Rh4Co [R-3m], (10-11) surface plane, 4.6 Å slab by PBEsol+DMFT => largest long-lived d-shell local moment in the paramagnetic state 1.262 μB, largest instantaneous d-shell magnetic moment 1.810 μB, m*/m_band 2.026
Rb2CrCl4 [I4/mmm], (100) surface, 5.0 Å film by PBEsol+DMFT => largest long-lived d-shell local moment in the paramagnetic state 3.955 μB, largest instantaneous d-shell magnetic moment 4.001 μB